Compound, Symmetry, System, Theory, Remark, Result
Pna21 MgSiN2(100) on I41/a SrAu2O4(100), -, -, r²SCAN+rVV10 with HSE06 band edges, -, valence offset (film less substrate) 1.25 eV; conduction offset (film less substrate) 3.71 eV
InP(100) (F4̄3m) covered by LaOS(201) (Cmce), -, -, r²SCAN+rVV10 with HSE06 band edges, -, valence offset (film less substrate) -0.348 eV; conduction offset (film less substrate) 0.783 eV
orthorhombic HfNiSi, Pnma, partner: Al(111), r²SCAN+rVV10, -, work of adhesion to Al(111) by r2SCAN+rVV10 3.18 J/m²; wetting ratio with Al(111) by r2SCAN+rVV10 1.45; energy of the interface with Al(111) by r2SCAN+rVV10 0.68 J/m²
I41/a CaMoO4(001) on P21/m HfS3(001), -, -, r²SCAN+rVV10, -, work of separation 0.250 J/m²; shortest distance across 2.97 Å; interface dipole 0.195 eV
"CaCN₂(011̄2) (R3̄m) covered by ZnS(110) (F4̄3m), fit 2", -, -, r²SCAN+rVV10 with HSE06 band edges, -, valence offset (film less substrate) 0.0931 eV; conduction offset (film less substrate) -1.36 eV
Ni₂Si(101) (Pnma)/Li₃As(0001) (P6₃/mmc) junction, -, -, r²SCAN+rVV10, this method failed a lab check: work of separation, work of separation 1.35 J/m²
RuO₂(100) (P4₂/mnm)/MgTa₂O₆(100) (P4₂/mnm) junction, -, -, r²SCAN+rVV10, -, shortest distance across 1.90 Å; interface dipole -0.806 eV
"LaCu₂(0001) (P6/mmm)/AlN(112̄0) (P6₃mc) junction, fit 2", -, -, r²SCAN+rVV10, this method failed a lab check: work of separation, work of separation 1.77 J/m²